{"formula": "Q³ α-cristobalite SiO2(101) surface (4.9 SiOH nm⁻²)", "case": "band of the bend of OH bonded to Hf and O (mixed with the torsion of OH bonded to Si; bend of OH bonded to Hf and Si; the lower in wavenumber of 2 such; 2 modes per cell) at the reacting site after the step O-HfCl3* + H2O2 → O-HfCl2(OOH)* + HCl (earlier: HfCl4 binds at O-H and loses Cl as HCl), computational cell 1.6 nm² in area", "xc": "r2SCAN+rVV10", "remark": "such values missed their lab check in r2SCAN+rVV10; the product may have lower forms; less sure, as it couples to atoms that were held", "harmonic vibrational frequency (intensity-weighted average) [cm^-1]": 630, "vibrational wavenumber in the harmonic approximation with hydrogen exchanged for deuterium [cm^-1]": 472}